Simulation summary

formula	system	method	remark	result
(101) surface of α-cristobalite SiO2 with a single-silanol density of 4.9 nm⁻²	etch step (*CH2)(*O)2SiF + HF(g) + H2O(g) → (*CH2)(*O)SiF2 + *OH + H2O(g) (HF breaking the Si-O back bond, with H2O as the proton's relay; CH2 in place of one of the site's O neighbours), simulation cell of 1.63 nm²	transition-state theory on HSE06-D3(BJ)//r²SCAN+rVV10	r2SCAN+rVV10 missed its lab check on barriers; the products lie above the transition state	log10 of the rate constant of crossing the barrier in s⁻¹ (from the adsorbed state, 25 °C) -15.1; log10 of the rate constant of crossing the barrier in s⁻¹ (from the adsorbed state, 250 °C) -4.0; log10 of the rate constant of crossing the barrier in s⁻¹ (from the adsorbed state, 600 °C) 1.8
hydrogen-terminated Si(001)-2×1 surface with SB steps in the rebonded configuration	reaction SiCl2(g) + H* → SiHCl2* (insertion in a surface bond) at a surface Si atom that is rebonded to a step, A = 4.73 nm² per surface cell	transition-state theory on rev-vdW-DF2//r²SCAN+rVV10	not checked against measurements	log10 of the rate constant of crossing the barrier in s⁻¹ (from the adsorbed state, 800 °C) 8.9; log10 of the rate constant of crossing the barrier in s⁻¹ (from the adsorbed state, 1000 °C) 9.4